DFT results

compound & space group & functional & result \\
\hline
cubic Mn$_{2}$Np & Fd-3m, no. 227 & r2SCAN & sizes of spin moments (with spin-orbit coupling, Np) 3.86 μB; sizes of spin moments (with spin-orbit coupling, Mn) 3.30 μB; net spin moment (with spin-orbit coupling) 2.00 μB per formula unit \\
orthorhombic GaRu$_{2}$LaC & Cmcm, no. 63 & r2SCAN & states at the Fermi level 0.85 per eV per atom \\
hexagonal SnAgYb & P-6m2, no. 187 & r2SCAN & plasma frequency 1.99 eV; rms Fermi velocity 2.25 ×10⁵ m/s; resistivity times mean free path 33.1 ×10⁻¹⁶ Ω m²; lowest plasma frequency 1.66 eV; highest plasma frequency 2.13 eV; resistivity times mean free path along best axis 28.8 ×10⁻¹⁶ Ω m² \\
tetragonal InRh$_{4}$Mg$_{2}$Ge & P4/mmm, no. 123 & r2SCAN & nearest neighbours (Mg–Rh) 2.62 Å; nearest neighbours (Rh–Ge) 2.62 Å; nearest neighbours (Rh–In) 2.73 Å \\